Simulation summary

We ran DFT-r2SCAN on CrFeRh2 (space group No. 139) and found that its average DOS within approximately ±0.4 eV of the Fermi level is 1.089 states/eV per atom, its spin polarization near the Fermi level is 7.56 % and its maximum spin magnetic moment on a single atom is 2.997 μB.
When CsW2N6 (space group Fd-3m) (on the lattice of CsW2O6) is calculated with DFT-PBE, the average DOS within approximately ±0.4 eV of the Fermi level is 0.941 states/eV per atom.
When CsW2O6 (space group Fd-3m) (+2% biaxial strain in the (001) plane) is calculated with DFT-PBE, the average DOS within approximately ±0.4 eV of the Fermi level is 0.504 states/eV per atom, the E_strained − E_unstrained is 8.593 meV/atom and the average in-plane stress (tensile positive) is 4.486 GPa.
We ran rSCAN on WMoN2 (space group No. 156) (+3% biaxial strain in the (0001) plane, other dimensions held) and found that its average DOS within approximately ±0.4 eV of the Fermi level is 0.403 states/eV per atom.
When VNbO4 (space group No. 113) (no spin) is calculated with DFT-PBEsol, the average DOS within approximately ±0.4 eV of the Fermi level is 0.722 states/eV per atom and the energy relative to the ferromagnetically initialized configuration is 265.6 meV per V atom.
When AuAg9InGe (space group No. 6) is calculated with vdW-DF-cx, the average DOS within approximately ±0.4 eV of the Fermi level is 0.292 states/eV per atom.
We ran GFN1-xTB (tight binding) on TiW2NbS8 (space group No. 156) (-2% biaxial strain in the (0001) plane) and found that its average DOS within approximately ±0.4 eV of the Fermi level is 0.469 states/eV per atom, its E_strained − E_unstrained is 8.197 meV/atom and its average in-plane stress (tensile positive) is -4.252 GPa.
When SnTe2 (space group No. 227) is calculated with DFT-PBEsol, the average DOS within approximately ±0.4 eV of the Fermi level is 0.651 states/eV per atom.